Calculated properties

GGA-PBEsol run on MgSnO2 in Pmm2 (remark: doubtful: it includes the strain energy of another functional's geometry) finished: energy difference ΔE with respect to the Imma ordered configuration = 12.98 meV/atom